Computed values

Crystal & System & Method & Remark & Result \\
\hline
amorphous multicomponent oxide with In, Ga and Zn cations in a mole ratio of 4:2:3 & O atom (bonded to 1 In and 2 Ga; 2.94 Å from the defect) at an O vacancy (charge 0; the missing O was bonded to 1 In, 1 Ga and 1 Zn; nearest metals In at 1.4 Å, Zn at 1.9 Å, Zn at 2.7 Å, Ga at 3.1 Å and In at 3.4 Å) & HSE06 on r2SCAN geometries & such values missed their lab check; a learned potential made the glass & ¹⁷O quadrupole coupling constant (C_Q) 4.99 MHz \\
bare TiN(100) & reaction Ru(dmbd)(CO)3 → Ru(dmbd)(CO)2* + CO* (dissociative adsorption; dmbd = 2,3-dimethylbutadiene), 1.16 nm² cell & rev-vdW-DF2//r2SCAN+rVV10 & not checked against measurements; a further reaction gives a lower product & energy of the product relative to the separated reactants -0.73 eV \\
AlN(10$\bar{1}$0) fully covered with Al–NH$_2$ and N–H groups (one adsorbate per top-layer Al or N) & band of the Hf-Cl stretch of Cl bonded to Hf (one mode per cell) at the reacting site after the step N-H* + HfCl4 → N-HfCl3* + HCl, in-plane cell area of 0.9 nm² & rev-vdW-DF2 & the product may have lower forms & avg. bond length (stretching bonds) 2.362 Å \\
amorphous multicomponent oxide with In, Ga and Zn cations in a mole ratio of 2:1:2 & In atom (bonded to 4 O; to 5 O without the defect; 2.49 Å from the defect) at an O vacancy holding two H (charge +2; as one H on metal and a hydroxyl; the missing O was bonded to 3 In and 1 Ga; nearest metals Ga at 1.8 Å, In at 2.3 Å, In at 2.5 Å, In at 2.5 Å and Ga at 3.6 Å) & HSE06 on r2SCAN geometries & such values missed their lab check, which had only other elements; a learned potential made the glass; the sign means little, as η is near 1 & ¹¹⁵In quadrupolar coupling constant C_Q -267 MHz \\